At the SevenNet-0 (machine-learned potential) level, BeNaSb (P4/nmm) shows a G<sub>Hill</sub> of 10.38 GPa, a VRH-averaged elastic modulus E of 27.47 GPa, an elastic stiffness coefficient c<sub>11</sub> of 47.49 GPa, an elastic stiffness coefficient c<sub>12</sub> of 17.59 GPa, an elastic stiffness coefficient c<sub>13</sub> of 19.16 GPa and an elastic stiffness coefficient c<sub>33</sub> of 30.75 GPa.
According to PET-MAD-S 1.6 (machine-learned potential), Ga3Al5N7P (P3m1) has a G<sub>Hill</sub> of 92.26 GPa, a VRH-averaged elastic modulus E of 234.6 GPa, an elastic stiffness coefficient c<sub>11</sub> of 294.3 GPa, an elastic stiffness coefficient c<sub>12</sub> of 114.5 GPa, an elastic stiffness coefficient c<sub>13</sub> of 92.75 GPa and an elastic stiffness coefficient c<sub>33</sub> of 350.6 GPa.
According to PET-MAD-S 1.6 (machine-learned potential), CaNaP (F-43m) has a G<sub>Hill</sub> of 27.22 GPa, a VRH-averaged elastic modulus E of 66.45 GPa, an elastic stiffness coefficient c<sub>11</sub> of 83.39 GPa, an elastic stiffness coefficient c<sub>12</sub> of 17.82 GPa, an elastic stiffness coefficient c<sub>44</sub> of 24.03 GPa and a ν (Hill average) of 0.221.
At the MACE-MPA-0+D3(BJ) (machine-learned potential) level, Pd<sub>2</sub>ZrO<sub>6</sub> (P-31m) shows a G<sub>Hill</sub> of 72.45 GPa, a VRH-averaged elastic modulus E of 193.1 GPa, an elastic stiffness coefficient c<sub>11</sub> of 299.1 GPa, an elastic stiffness coefficient c<sub>12</sub> of 156.0 GPa, an elastic stiffness coefficient c<sub>13</sub> of 161.7 GPa and an elastic stiffness coefficient c<sub>33</sub> of 206.7 GPa.
According to MACE-MPA-0 (machine-learned potential), Al<sub>4</sub>CuNi<sub>2</sub> (R-3m) has a G<sub>Hill</sub> of 66.98 GPa, a VRH-averaged elastic modulus E of 172.2 GPa, an elastic stiffness coefficient c<sub>11</sub> of 239.4 GPa, an elastic stiffness coefficient c<sub>12</sub> of 97.81 GPa, an elastic stiffness coefficient c<sub>13</sub> of 72.16 GPa and an elastic stiffness coefficient c<sub>33</sub> of 244.5 GPa.
According to DFT-PBEsol, ZrAg<sub>2</sub>Cs<sub>2</sub>Se<sub>4</sub> (C222) has a G<sub>Hill</sub> of 14.21 GPa, a VRH-averaged elastic modulus E of 35.77 GPa, a ν (Hill average) of 0.258, a longitudinal wave speed c<sub>L</sub> in a polycrystal of 2.849 km s⁻¹ and an aggregate shear-wave velocity V<sub>S</sub> of 1.627 km s⁻¹.
At the SevenNet-0+D3(BJ) (machine-learned potential) level, Ca3Sc4O9 (R3) shows a G<sub>Hill</sub> of 58.11 GPa, a VRH-averaged elastic modulus E of 153.0 GPa, an elastic stiffness coefficient c<sub>11</sub> of 234.1 GPa, an elastic stiffness coefficient c<sub>12</sub> of 108.3 GPa, an elastic stiffness coefficient c<sub>13</sub> of 73.74 GPa and an elastic stiffness coefficient c<sub>33</sub> of 267.7 GPa.
At the PET-OMat-S (machine-learned potential) level, Nb<sub>2</sub>P<sub>3</sub> (C2/m) shows a G<sub>Hill</sub> of 49.27 GPa, a VRH-averaged elastic modulus E of 126.4 GPa, a ν (Hill average) of 0.283, a longitudinal wave speed c<sub>L</sub> in a polycrystal of 5.627 km s⁻¹, an aggregate shear-wave velocity V<sub>S</sub> of 3.096 km s⁻¹ and a Debye temperature (elastic) of 391.9 K.